Formula & Case & Method & Remark & net Mo gain per ALD cycle at a substrate temperature of 100 °C [atoms/nm²] \\
\hline
thermal ALD of Mo on Mo(321) from Mo(PhEt)2, then H2 & doses: 10 Pa for 2 s then 100 Pa for 10 s, with 5 s purges, PhEt: ethylbenzene & a mean-field microkinetic model on optB88-vdW//rev-vdW-DF2 (worse than guessing on published processes) & this model missed its lab check; every site acts as a step edge in the model; the precursor already loosens a ligand as it lands; the model has no sink for the precursor's carbon, so any that stays limits growth; saturation is unsure, as dense layers rebuild the surface; no growth of Mo, with solid MoC favoured; that may be false, as this functional puts deposition too far uphill; the lack of growth may be false, as a ligand can't leave in the model & 0.00 \\